Calculated properties

DFT-r2SCAN run on IrO2 (iridium oxide) (P42/mnm), rutile-type structure, shear on (010) along [001], other stresses relaxed (remark: run without spin, though a magnetic state lies lower at the highest stress) finished: separation of the iridium–oxygen neighbours most extended by the load when sheared to 0% strain = 1.994 angstrom, separation of the iridium–oxygen neighbours most extended by the load when sheared to 1.4% strain = 1.997 angstrom, separation of the iridium–oxygen neighbours most extended by the load when sheared to 3.5% strain = 2.002 angstrom, separation of the iridium–oxygen neighbours most extended by the load when sheared to 7% strain = 2.011 angstrom, separation of the iridium–oxygen neighbours most extended by the load when sheared to 10.5% strain = 2.021 angstrom, separation of the iridium–oxygen neighbours most extended by the load when sheared to 14% strain = 2.032 angstrom